First-principles data

| Formula | Space group | System | Method | Typical Lu–Lu nearest-neighbor distance [angstrom] | Typical separation of Lu from its nearest Al neighbour [angstrom] | Typical Al–Al nearest-neighbor distance [angstrom] |
|---|---|---|---|---|---|---|
| Al3 Lu1 | Pm3̄m | lutetium atoms randomly occupying aluminum lattice sites, defect-to-lattice-site ratio 5.8:100, corresponding to 8% of the aluminum positions | GGA-PBEsol | 3.12 | 2.93 | 2.87 |